H2O2 on clean Al(111) (coverage 0.91 per nm², reacted: split into OH2 (on Al) and O (on Al), 1 O-O and 1 O-H bonds opened and 1 O-H bond formed) was studied in r²SCAN+rVV10, where its dispersion component of the adsorption energy from the nonlocal correlation functional equals -0.15 eV.